Simulation summary

6-atom aluminum cluster on the (111) surface of iridium, lowest form found, unreacted with the surface | r2SCAN+rVV10 (remark: this method missed its lab check) | energy gain per atom on clustering of isolated adatoms (positive if clustering is favourable) 0.23 eV | energy per atom relative to the bulk metal -1.26 eV | E_bind per atom, free-atom reference (positive = stable) 4.99 eV | dissociation energy into adsorbed 4-atom and 2-atom clusters 0.70 eV | dissociation energy into adsorbed 3-atom and 3-atom clusters 0.36 eV
gamma-InSe [R3m], S on Se's site, on the 3a site with 3 In neighbours at a mean 2.65 Å | r2SCAN+rVV10 | Bader charge on S for defect charge state q = 0 -0.92 e
CuAl2 [I4/mcm], Cl at a vacancy trap on the Al sublattice, Cl next to 4 Al and 2 Cu, including the vacancy's formation, Cl taken from HCl with release of H2, removed Al referred to the pure element | PBEsol on rescaled r2SCAN geometries (remark: not checked against measurements) | heat of solution without zero-point correction 2.02 eV | zero-point-corrected dissolution energy (zero-point term from r²SCAN) 2.01 eV
OH-terminated amorphous HfO2 (6.7 OH nm⁻²), reaction O-H* + HfCl4 → O-HfCl3* + HCl at a full inhibitor layer of hexanethiol (bound by HexSH + OH* → C6H13S* + H2O; 4.2 per nm²), less one molecule per cell,, 1.19 nm² cell | rev-vdW-DF2//r2SCAN+rVV10 (remark: not checked against measurements; one patch of a glass that a learned potential made; the separated products may be too high) | reaction energy including product desorption, relative to the separated reactants -0.69 eV
gas-phase dissociative electron attachment e⁻ + TaCl(NMe2) → Ta(NMe2) + Cl⁻ | r2SCAN-D4//ωB97X-D3(BJ) (remark: not checked against measurements; a ground state's spin is unsure) | thermochemical threshold E_th(0 K) 1.61 eV
CH2N(CH2)NH2 adsorbed on Cu(111) | rev-vdW-DF2 | net QTAIM charge on the adsorbate -0.12 e | Δφ on adsorption at 0.9 nm² per adsorbate -1.16 eV | highest harmonic wavenumber of the adsorbate 3412 cm^-1
CFO adsorbed on Rh(111) | r2SCAN+rVV10//rev-vdW-DF2 (remark: the same calculation in rev-vdW-DF2 missed its lab check; the slab's lower magnetic state isn't used) | ΔE_f [H2O(g)/CH4(g)/HF(g)/H2(g) reference] 1.60 eV
initially bare Ni(100), after adsorbing 4.2 S per nm², 0.96 nm² cell | r2SCAN+rVV10 (remark: from a provisional projection) | arithmetic mean of the S-Ni ICOHP over added S atoms bonded to 4 Ni -2.43 eV | avg. S-Ni bond order from ICOBI, added S on 4 Ni 0.37
beta-Si3N4 [P63/m], C on Si's site next to interstitial O, charge -1, spin 1/2, about C1 symmetry, nucleus: N with 3 Si at 1.74 Å, 2.77 Å from the atom with the most spin | HSE06 (remark: this charge is never the stable one) | ¹⁴N principal hyperfine coupling constant (smallest in magnitude) 1.37 MHz | intermediate-magnitude principal value of the ¹⁴N hyperfine tensor 1.37 MHz | principal ¹⁴N hyperfine coupling constant of largest magnitude 10.6 MHz | core-polarization correction to the ¹⁴N Fermi-contact hyperfine coupling -2.88 MHz
SiH3I adsorbed on Si-terminated IrSi(011) (axes b < a < c) | rev-vdW-DF2 (remark: some starts fell apart, so it may be short-lived) | vibrational zero-point energy change accompanying adsorption -0.01 eV | net QTAIM charge on the adsorbate 0.09 e | Δφ on adsorption at 1.57 nm² per adsorbate -0.40 eV | highest harmonic wavenumber of the adsorbate 2194 cm^-1
gas-phase ion-pair dissociation e⁻ + GeHI3 → GeHI2⁺ + I⁻ + e⁻ | r2SCAN-D4//ωB97X-D3(BJ) (remark: not checked against measurements) | thermochemical threshold E_th(0 K) 7.10 eV
low-density a-InGaZnO4 model with ρ = 5.24 g·cm⁻³, O atom (neighbours Ga at 1.89 Å (which has 4 O), In at 2.03 Å (4 O), Zn at 2.09 Å (4 O); 2.01 Å from the defect) at an O vacancy (charge 0; the missing O was bonded to 1 In, 2 Ga and 1 Zn; nearest metals Zn at 1.7 Å, Ga at 1.8 Å, Ga at 1.9 Å, In at 2.5 Å and Zn at 3.7 Å), 1 eV broadening, energy scale calibrated to ZnO's measured peak | LAK with a full core hole on r2SCAN geometries (remark: such values missed their lab check; a learned potential made the glass) | O K-edge absorption onset at a cross section of 0.25 Mb 530.64 eV | center of gravity of the O K-edge absorption from 528 to 548 eV 538.47 eV | oxygen K-edge absorption peak energy (1st of 3 peaks) 532.1 eV | position of the 2nd of 3 oxygen K-edge absorption peaks 536.1 eV | hν at O K-edge XAS peak 3 of 3 538.3 eV
gas-phase reaction MoOCl(OH)⁻ → MoCl(OH)⁻ + O | ωB97M-V//ωB97X-D3(BJ) (remark: not checked against measurements) | 0 K dissociation energy 6.84 eV
gas-phase dissociation AlMe2(dmae)⁺ → AlMe(dmae)⁺ + CH3, dmae: 2-dimethylaminoethoxo | ωB97M-V//ωB97X-D3(BJ) (remark: not checked against measurements) | 0 K dissociation energy 0.55 eV
the aqueous cleavage of the Si-F bond of Si(SiH3)3-F (a cluster model of silicon after a halogen's etch) by acid hydrolysis with H3O⁺, 1 further explicit water, etchant at 1 mol/L, direct path with no adduct | ωB97M-V/C-PCM//B3LYP-D4 (remark: this method missed its lab check; with so few waters the separated reactants lie too high, so the etchant seems too reactive) | relative Gibbs energy of the pre-reactive complex (25 °C, separated reactants as zero) 37.7 kJ mol⁻¹ | ΔG_PC relative to isolated reactants (T = 25 °C) 83.9 kJ mol⁻¹
crystalline MnCl2 [R-3m], etch reaction MnCl2(s) + pyridine(g) → MnCl2(py)(g) (py = pyridine) | RPBE//r2SCAN+rVV10 (remark: only r2SCAN+rVV10 has a lab check's verdict) | overall reaction energy per atom removed 0.00 eV
h-BN [P63/mmc], O on N's site, at the measured lattice, charge +1 | r2SCAN (remark: such values missed their lab check) | N 1s core-electron binding energy shift ΔCEBE referenced to defect-free bulk (initial-state model, mean of 6 atoms at a distance of 2.5 Å from the defect centre) 1.34 eV | ΔE_B(N 1s) w.r.t. perfect bulk (initial-state approx., 1 atom, 3.6 Å from defect center) 0.61 eV
ligand substitution in aqueous medium ([Ti(OH)4(H2O)2] + C3H7NO2 ⇄ [Ti(C3H6NO2)(OH)3(H2O)] + 2 H2O), ligand, in any protonation state: β-alaninate | r2SCAN-D4/SMD//B3LYP-D4 with no outer waters (remark: not checked against measurements, and ωB97M-V/SMD's mean absolute error on binding constants is 8.1 log units) | log K_eq at 25 °C 3.8
wurtzite Al0.67Sc0.33N with 8.33% La on the cation sublattice, stress-free, one quasi-random Al28Sc16La4N48 cell, lowest unconstrained path found for polarization reversal in 48 formula units | r2SCAN (remark: not checked against measurements) | polarization switching barrier 55.1 meV per formula unit
O2 adsorbed on Ru(0001) precovered with 1.3 chd per nm², 1.59 nm² cell, chd: 1,3-cyclohexadiene | r2SCAN+rVV10//rev-vdW-DF2 (remark: the same calculation in rev-vdW-DF2 missed its lab check on clean surfaces; an adsorbed state may be short-lived; the search may have missed a lower arrangement of the layer) | adsorption energy (negative values indicate binding) -2.32 eV
gaseous Ni(EtCp)H, name: (ethylcyclopentadienyl)hydridonickel | B2GP-PLYP-D3(BJ)//ωB97X-D3(BJ) (remark: not checked against measurements; spin-contaminated) | adiabatic ionization energy (AIE) 7.69 eV
electron-attachment-induced NH2 loss from gas-phase RhF(NH2) giving RhF⁻ | B2GP-PLYP-D3(BJ)//ωB97X-D3(BJ) (remark: not checked against measurements; a ground state's spin is unsure) | thermochemical threshold E_th(0 K) 1.50 eV
Gd/Nb-codoped Hf0.5Zr0.5O2 in the antipolar Pbca phase, 12.5 cation% Gd and 12.5 cation% Nb, stress-free, one quasi-random Hf12Zr12Gd4Nb4O64 cell | r2SCAN+rVV10 | effective number of nearest neighbors of Nb 6.5 | mean Nb bond length 2.047 Å | effective number of nearest neighbors of O 3.3 | mean O bond length 2.136 Å
gas-phase dissociation InMe(OSiH3)⁻ → In(OSiH3)⁻ + CH3 | ωB97M-V//ωB97X-D3(BJ) (remark: not checked against measurements) | 0 K dissociation energy 2.29 eV